DFT results

formula & space group & functional & result \\
\hline
ZnSi₂P₃ & Imm2, #44 & r²SCAN & 3d-projected local density of states at the Fermi level per eV per zinc atom 0.005; 3p-projected local density of states at the Fermi level per eV per silicon atom 0.19; 3p-projected local density of states at the Fermi level per eV per phosphorus atom 0.092 \\
Ni₃Pd & I4/mmm, #139 & r²SCAN & 3d-projected local density of states at the Fermi level per eV per nickel atom 1.35; 4d-projected local density of states at the Fermi level per eV per palladium atom 0.58 \\
Y2NbIr4Si3 & P-4m2 & r²SCAN & 4d-projected local density of states at the Fermi level per eV per yttrium atom 0.67; 4d-projected local density of states at the Fermi level per eV per niobium atom 1.50; 5d-projected local density of states at the Fermi level per eV per iridium atom 0.34; 3p-projected local density of states at the Fermi level per eV per silicon atom 0.27 \\
Co5Al3 & Cmmm & r²SCAN & 3d-projected local density of states at the Fermi level per eV per cobalt atom 0.19; 3p-projected local density of states at the Fermi level per eV per aluminum atom 0.16 \\
La₆P₅Se & C2/m, #12 & r²SCAN+rVV10 & 5d-projected local density of states at the Fermi level per eV per lanthanum atom 0.30; 4f-projected local density of states at the Fermi level per eV per lanthanum atom 0.035; 3p-projected local density of states at the Fermi level per eV per phosphorus atom 0.054; 4p-projected local density of states at the Fermi level per eV per selenium atom 0.033 \\
Nd2Ni2Cd & P4/mbm & r²SCAN & 5d-projected local density of states at the Fermi level per eV per neodymium atom 0.81; 3d-projected local density of states at the Fermi level per eV per nickel atom 0.40; 4d-projected local density of states at the Fermi level per eV per cadmium atom 0.008 \\
FePt₄CuGa₂ & P4/mmm, #123 & r²SCAN & 3d-projected local density of states at the Fermi level per eV per iron atom 0.79; 5d-projected local density of states at the Fermi level per eV per platinum atom 0.24; 3d-projected local density of states at the Fermi level per eV per copper atom 0.11; 4s-projected local density of states at the Fermi level per eV per gallium atom 0.050; 4p-projected local density of states at the Fermi level per eV per gallium atom 0.25 \\
LaNiRuAs2 & P4/nmm & r²SCAN & 5d-projected local density of states at the Fermi level per eV per lanthanum atom 0.75; 4f-projected local density of states at the Fermi level per eV per lanthanum atom 0.11; 3d-projected local density of states at the Fermi level per eV per nickel atom 0.75; 4d-projected local density of states at the Fermi level per eV per ruthenium atom 0.76; 4s-projected local density of states at the Fermi level per eV per arsenic atom 0.054; 4p-projected local density of states at the Fermi level per eV per arsenic atom 0.34 \\
MnPd₁₂Au₅ & C2/m, #12 & r²SCAN & 3d-projected local density of states at the Fermi level per eV per manganese atom 0.099; 4d-projected local density of states at the Fermi level per eV per palladium atom 1.12; 5d-projected local density of states at the Fermi level per eV per gold atom 0.32 \\
Tl₃UPu₃Te₈ & R3̄m, #166 & r²SCAN+rVV10 & 6s-projected local density of states at the Fermi level per eV per thallium atom 0.001; 6p-projected local density of states at the Fermi level per eV per thallium atom 0.010; 6d-projected local density of states at the Fermi level per eV per uranium atom 0.052; 5f-projected local density of states at the Fermi level per eV per uranium atom 1.74; 6d-projected local density of states at the Fermi level per eV per plutonium atom 0.090; 5f-projected local density of states at the Fermi level per eV per plutonium atom 0.11 \\
Fe₂TaSi & Cmcm, #63 & r²SCAN & 3d-projected local density of states at the Fermi level per eV per iron atom 0.74; 5d-projected local density of states at the Fermi level per eV per tantalum atom 0.78; 3p-projected local density of states at the Fermi level per eV per silicon atom 0.14 \\
Ba₂PdPt₃As₄ & P4̄m2, #115 & r²SCAN & 5d-projected local density of states at the Fermi level per eV per barium atom 0.42; 4d-projected local density of states at the Fermi level per eV per palladium atom 0.61; 5d-projected local density of states at the Fermi level per eV per platinum atom 0.46; 4s-projected local density of states at the Fermi level per eV per arsenic atom 0.063; 4p-projected local density of states at the Fermi level per eV per arsenic atom 0.56 \\